Calculated properties

Compound & Symmetry & System & Theory & Remark & Result \\
\hline
N_O in amorphous In-Ga-Zn-O (In:Ga:Zn = 10:1:1) & - & O site with Zn–O = 1.97 Å, In–O = 2.13, 2.21 Å and Ga–O = 2.15 Å before defect formation & DD-PBE0 & a learned potential made the glass; not checked against measurements, and a related check on crystals missed; a single hole may be bound too weakly; one site in one model & transition level below conduction band (+1/0) 0.71 eV; transition level below conduction band (0/-1) 0.40 eV; transition level above valence band (+1/0) 2.08 eV; transition level above valence band (0/-1) 2.39 eV \\
TiO$_{2}$ (anatase, (101) surface, no adsorbates) & - & ordered monolayer of the carboxylic acid C19H38O2 (R-COOH → RCOO* + H*, R = octadecyl, H* on a surface anion), Γ = 3.45 molecules nm⁻², 2/cell & r2SCAN+rVV10 on rev-vdW-DF2 geometries & this kind of calculation missed its lab check; such changes were mostly too negative & change in work function on coating (the step in the vacuum level, with no band bending) -1.12 eV \\
alpha-quartz SiO$_{2}$ & No. 154 & F–P defect pair ($\mathrm{F_{O}}$–$\mathrm{P_{Si}}$), charge -1, spin 1/2, about C1 symmetry, nucleus: P with 3 O at 1.62 to 1.74 Å and 1 Si at 2.47 Å, part of the defect and with the most spin & PBEsol on HSE06 geometries & this charge is never the stable one; the isotropic part lacks core polarization; in a test radical the isotropic part was over 25% off the all-electron value & isotropic ³¹P hyperfine coupling a 793 MHz; axial ³¹P hyperfine coupling b (A∥ = a + 2b) 111 MHz \\
wurtzite Al0.67Sc0.33N with B on 16.7% of the cation sites & - & stress-free, one quasi-random Al24Sc16B8N48 cell, single domain & DFT (PBEsol) & the same calculation in r2SCAN+rVV10 missed its lab check & piezoelectric constant d33 28.4 pm/V; piezoelectric constant d31 -10.0 pm/V; piezoelectric constant d15 -2.2 pm/V; piezoelectric constant d33,f of a clamped film (along c) 14.79 pm/V \\
Mo/N-terminated β-Mo$_{2}$N(001) with adsorbed Mo(OH)Cl$_{4}$ & - & - & RPBE//rev-vdW-DF2 & the same calculation in rev-vdW-DF2 missed its lab check & formation energy (against Mo(s), HCl(g), H2O(g) and H2(g)) -4.93 eV \\
reaction Al(dmap)I2* → AlI2* + dmap* on Al/Ni-terminated NiAl(110) & - & dmap: 1-dimethylamino-2-propoxide & harmonic transition-state theory on rev-vdW-DF2 & this method missed its lab check on barriers; a bond is so stretched that an adsorbate may be little more than its pieces; the barrier may be far too high, as the path may not begin at the reactant's lowest pose; DFT didn't follow the whole path & log10 of the forward rate constant in s⁻¹ (200 °C) 2.7; log10 of the forward rate constant in s⁻¹ (300 °C) 4.6; log10 of the forward rate constant in s⁻¹ (400 °C) 5.9 \\
reaction Ta(CH3C(CH2)(CH3)N)(N(CH3)2)3* → Ta(N(CH3)2)3* + CH3C(CH2)(CH3)N* on Si-terminated TaSi2(10-12) & - & - & RPBE//rev-vdW-DF2 & this method puts whole depositions too far uphill & reaction energy (each species adsorbed separately) -1.37 eV \\
aqueous oxidation of the Si-Si bond of Si(BH3⁻)(SiH3)(OH)-SiH3 (a cluster model of silicon with boron) by HO2⁻ & - & 1 M etchant plus 3 more explicit water molecules, one-step oxidation channel, not the lowest channel identified & PBE0-D3(BJ)/SMD//B3LYP-D4 & this method missed its lab check; continuum solvation is poor at so high a charge & Gibbs energy barrier at 25 °C (largest rise from the reactants or any minimum reached first) 57.2 kJ/mol \\
TiSi$_{2}$ & No. 70 & randomly distributed Ti vacancies, mean over directions with stationary atoms, defect-to-lattice-site ratio 2.9:100, or 9% of the titanium positions & LDA + Kubo-Greenwood on PBEsol geometries & not checked against measurements & residual resistivity 78.0 μΩ cm; residual resistivity per defect concentration 27 μΩ cm per % of sites \\
amorphous In-Zn oxide (In:Zn = 1:3) & - & O atom (bonded to 2 In and 2 Zn; 3.42 Å from the defect) at an O vacancy (charge +2; the missing O was bonded to 1 In and 3 Zn; nearest metals In at 2.1 Å, Zn at 2.3 Å, Zn at 2.7 Å, Zn at 3.1 Å and Zn at 3.2 Å) & DFT (r2SCAN) & not checked against measurements; a learned potential made the glass; without the cell's charged background, about 0.2 eV higher per unit of positive charge; with the core hole its sign may differ & initial-state O 1s binding-energy shift (relative to its element's mean in the defect-free film) 0.27 eV; initial-state O 1s binding-energy shift (relative to the same atom without the defect) 0.10 eV \\
Sn–O bond cleavage in Sn(OH)$_{3}$-OSn(OH)$_{3}$ (a cluster model of SnO$_{2}$) by F⁻ in aqueous solution & - & no further explicit waters, etchant at 1 mol/L, a path on which the metal first binds the new group & ωB97M-V/SMD//B3LYP-D4 & this method missed its lab check; includes the metal's uptake of water; the metal may hold too few waters; with so few waters the separated reactants lie too high, so the etchant seems too reactive; forms with a further bridge, which can be much lower, were left out & Gibbs energy of the reactant complex relative to the separated reactants (25 °C) -47.6 kJ/mol; Gibbs energy of the intermediate relative to the separated reactants (with the bond whole and a new group other than water on the metal, 25 °C) -116.6 kJ/mol; Gibbs energy of the second transition state relative to the separated reactants (Sn-O breaks, 25 °C) -5.5 kJ/mol; Gibbs energy of the product complex relative to the separated reactants (25 °C) -15.1 kJ/mol \\
an isolated pair of neutral Cr and Mn atoms & - & lowest electronic state found, positive if the Mn end is positive & scalar-relativistic r2SCAN & - & dipole moment (0.2 Å apart) 0.41 D; dipole moment (0.25 Å apart) 0.31 D; dipole moment (0.3 Å apart) 0.12 D; dipole moment (0.35 Å apart) 0.03 D; dipole moment (0.4 Å apart) 0.39 D; dipole moment (0.45 Å apart) 0.29 D \\
fluorine interstitial in melt-quenched amorphous InGaZnO$_{4}$ (3 K/ps) & - & q = -1, Ga–F–In bridging fluoride, 2.07 Å to Ga and 2.12 Å to In & DFT (r2SCAN) & a learned potential made the glass & highest harmonic wavenumber of the defect's atoms, with the host held 430 cm-1; Bader charge of that F -0.81 e \\
6-atom rhenium nucleus on the clean α-Al$_{2}$O$_{3}$(0001) surface & - & adsorbed without reacting with the surface & rev-vdW-DF2 & the same calculation in r2SCAN+rVV10 missed its lab check; the flat form isn't level & energy of the heaped or upright form less the flat-lying form 0.61 eV \\
clean Si(100)-p(2×2) with buckled dimers & - & Si atom (in C3H10NSi; bonded to N and 3 C) of reacted SiMe3(NHSiMe3) (split into C3H9Si (on Si) and C3H10NSi (on Si)), surface coverage 0.85 nm⁻² & r2SCAN ΔSCF on r2SCAN+rVV10 geometries & its lab check passed, but had no case like this; other products may be lower & core-level Si 2p3/2 binding energy (from the vacuum level of the adsorbate-free surface, calibrated to one measured line) 105.41 eV; core-level Si 2p3/2 binding-energy shift (relative to the substrate's own line) 1.16 eV; initial-state part of the Si 2p3/2 shift (relative to the substrate's own line) -0.49 eV; final-state (screening) part of the Si 2p3/2 shift (relative to the substrate's own line) 1.65 eV \\
BH2N(CH3)2 adsorbed on Mo(110) & - & - & r2SCAN+rVV10//rev-vdW-DF2 & the same calculation in rev-vdW-DF2 missed its lab check on binding energies & harmonic free energy of adsorption at 10 Pa (200 °C) -1.44 eV; harmonic free energy of adsorption at 10 Pa (300 °C) -1.15 eV; harmonic free energy of adsorption at 10 Pa (400 °C) -0.87 eV \\
polar orthorhombic ZrO$_{2}$ whose cation sites are 3.12% Gd and 3.12% Ga, with 1.56% of the O sites vacant to compensate & - & zero stress, single Zr$_{30}$GdGaO$_{63}$ SQS, single domain, axis 1 ∥ long axis, axis 3 ∥ P (fluorite reference) & DFT (LDA) & not checked against measurements & elastic constant C11 352 GPa; elastic constant C22 395 GPa; elastic constant C33 384 GPa; elastic constant C23 139 GPa; elastic constant C13 125 GPa; elastic constant C12 163 GPa \\
the reaction HCN* → CN* + H* on Si-terminated MnP-type RhSi(011) (axes b < a < c) & - & - & r2SCAN+rVV10//rev-vdW-DF2 & the same calculation in rev-vdW-DF2 missed its lab check & activation barrier from the adsorbed reactant 1.08 eV; energy of the transition state relative to the gas-phase reactant -0.10 eV \\
Si(001)-(2×1), bare except at the reaction site & - & reaction H* + H* → H2(g) (recombinative desorption) at neighbouring atoms of two dimers in one row (Si-H and Ge-H), 2.36 nm² simulation cell & HSE06-D3(BJ)//r2SCAN+rVV10 & r2SCAN+rVV10 missed its lab check on barriers; the reference surface relaxed to a lower form & activation barrier 1.92 eV; reverse barrier (from the adsorbed products) 0.59 eV \\
a-Si$_{3}$N$_{4}$ slab terminated by NH$_{2}$ (4.3 nm⁻²) and NH (4.3 nm⁻²) & - & dichlorobis(cyclopentadienyl)hafnium adsorbed, 1.16 nm² periodic slab model & HSE06-D3(BJ)//r2SCAN+rVV10 & not checked against measurements; one patch of a glass that a learned potential made; the reference surface relaxed to a lower form; the slab has a lower form & molecular adsorption energy (negative if bound) -1.12 eV \\
TiSi & No. 62 & isolated [100] nanowire with a diameter of 0.59 nm, made, modeled as a periodic Ti$_{6}$Si$_{6}$ cell of 12 atoms & DFT (r2SCAN) & not checked against measurements; partly reconstructed from the ideal cut; magnetic here, unlike the bulk, perhaps spuriously & excess energy over the bulk crystal (0 K) 1.368 eV/atom; excess energy per nominal surface area (0 K) 2.18 J/m² \\
gas-phase reaction WCl5(PMe3) → WCl5 + PMe3 & - & - & a collision-limit estimate on ωB97M-V//PBE0-D3(BJ) & not checked against measurements; spin-orbit coupling is treated only roughly & log10 of an upper bound on the high-pressure rate constant in s⁻¹ (200 °C) 2.4; log10 of an upper bound on the high-pressure rate constant in s⁻¹ (300 °C) 5.2; log10 of an upper bound on the high-pressure rate constant in s⁻¹ (400 °C) 7.1 \\
one Ir atom adsorbed on two epitaxial Ir monolayers constrained to the in-plane lattice of their Rh(111) substrate & - & - & DFT (PBEsol) & not checked against measurements; functionals disagree on its spin; the added element's arrangement is assumed & hopping diffusion barrier in the easiest direction 0.324 eV \\
splitting of AlF$_{2}$(H$_{2}$O)-OAl(OH)$_{2}$(H$_{2}$O) (Al$_{2}$O$_{3}$ model cluster) at the Al–O bond by H$_{2}$O$_{2}$ (its O–O bond remaining unbroken) under aqueous conditions & - & microsolvated by 3 extra waters, 1 mol/L etchant, metal binds the entering ligand first & ωB97M-V/C-PCM//B3LYP-D4 & this method missed its lab check; the metal has fewer neighbors than in many solids, so may react far more easily than its film; the metal may hold too few waters; ωB97M-V's barriers on metals are below measured ones; forms with a further bridge, which can be much lower, were left out & Gibbs energy barrier at 25 °C (largest rise from the reactants or any minimum reached first) 55.7 kJ/mol; log10 of the Eyring rate per bond in s⁻¹ (25 °C, 1 mol/L of etchant) 3.0 \\
interstitial H in amorphous In-Ga-Zn oxide (In:Ga:Zn = 1:2:1) & - & 171-atom sample no. 5 & HISS + transition-state theory with r2SCAN prefactors & a learned potential made the glass; the activation energy is too high, to judge by measurements & activation energy of the defect's diffusivity (charge +1, 100 to 400 °C) 1.24 eV; log10 of the diffusivity's Arrhenius prefactor in cm²/s (charge +1, 100 to 400 °C) -1.7 \\
m-ZrO$_{2}$($\bar{1}$11) with 4.5 bridging OH nm⁻², after F substitution of 3.0 OH nm⁻² & - & removal of one surface atom as ZrF4(g), in-plane supercell area: 1.33 nm2 & rev-vdW-DF2//r2SCAN+rVV10 & not checked against measurements; an upper bound & removal energy (at the easiest site found, with any ligands taken from the surface) 5.80 eV \\
ZrTi$_{2}$Ga$_{4}$ & No. 139 & after r2SCAN structural relaxation & r2SCAN + Boltzmann transport with a constant mean free path & not checked against measurements & transverse orbital magnetoresistance Δρ/ρ (averaged over three axes, with field times mean free path at 100 T nm) 0.90 %; transverse orbital magnetoresistance Δρ/ρ (averaged over three axes, with field times mean free path at 1000 T nm) 33 %; longitudinal orbital magnetoresistance Δρ/ρ (averaged over three axes, with field times mean free path at 100 T nm) 0.34 %; longitudinal orbital magnetoresistance Δρ/ρ (averaged over three axes, with field times mean free path at 1000 T nm) 9.6 % \\
gaseous Sn(OMe)3⁺ & - & singlet, cation of: trimethoxotin & ωB97X-D3(BJ) & - & zero-point energy 3.419 eV \\
otherwise H-passivated Si(001)-2×1 surface & - & reaction SiHCl3(g) → SiHCl2* + Cl* (dissociative adsorption; SiHCl2 goes to the C atom and Cl to the Si atom) at the two atoms of one dimer (bare Si and bare C), 2.36 nm² simulation cell & transition-state theory on HSE06-D3(BJ)//r2SCAN+rVV10 & r2SCAN+rVV10 missed its lab check on barriers & log10 of the rate of crossing the barrier in s⁻¹ (from the gas at 1 Torr, per free site, 400 °C) 3.8; log10 of the rate of crossing the barrier in s⁻¹ (from the gas at 1 Torr, per free site, 600 °C) 3.3; log10 of the rate of crossing the barrier in s⁻¹ (from the gas at 1 Torr, per free site, 800 °C) 3.1; log10 of the rate of crossing the barrier in s⁻¹ (from the gas at 1 Torr, per free site, 1000 °C) 2.9; log10 of the rate constant of crossing the barrier in s⁻¹ (from the adsorbed state, 400 °C) 11.0; log10 of the rate constant of crossing the barrier in s⁻¹ (from the adsorbed state, 600 °C) 11.2 \\
clean copper (111) versus OH-terminated amorphous SiO$_{2}$ (4.1 OH/nm²) & - & initial uptake of tetrakis(dimethylamido)hafnium after the inhibitor benzotriazole (100 Pa; a full layer wherever it stays), 10 Pa precursor partial pressure & transition-state theory on r2SCAN+rVV10 (no better than guessing on published processes) & this method missed its lab check on sticking probabilities; first steps on ideal surfaces, not a film's selectivity; one patch of a glass that a learned potential made; the slab has a lower form; this approach missed its lab check on selectivity; uptake on Cu(111) is rough; uptake on SiO2 may be too low & log10 of the uptake rate on Cu(111) over that on SiO2 (250 °C) -33.9; log10 of the uptake rate on Cu(111) over that on SiO2 (350 °C) -28.5 \\
Pca2_1 Hf$_{0.5}$Zr$_{0.5}$O$_{2}$ (001) slab in vacuum (4 cation layers) & - & polar axis: c, ordering: alternate Hf and Zr planes, adsorbates per 26 Å²: 1 OH⁻ on positive face, 1 H⁺ on negative face & r2SCAN+rVV10 & not checked against measurements & spacing between cation layers 1 and 2 (counted from the polarization's positive face) 2.426 Å; spacing between cation layers 2 and 3 (counted from the polarization's positive face) 2.532 Å; spacing between cation layers 3 and 4 (counted from the polarization's positive face) 2.487 Å \\
orthorhombic Hf0.5Zr0.5O2 between TiN(111) electrodes with 5.6 more O per nm² & - & O atom (bonded to 2 Hf at 2.11 to 2.27 Å and 2 Zr at 2.19 to 2.23 Å; 2.6 Å from the defect's centre; 4.1 Å into the orthorhombic Hf0.5Zr0.5O2 from the electrode's outer plane that the polarization points away from) at interstitial H (2.2 Å into the orthorhombic Hf0.5Zr0.5O2 from the electrode's outer plane that the polarization points away from) in a stack & r2SCAN ΔSCF & atoms' shifts narrowly missed their lab check; one small model of the interface; the oxide has a head-to-head domain wall; the oxide's binding energies are probably too high & core-level O 1s binding energy (from the Fermi level, calibrated to one measured line) 531.54 eV \\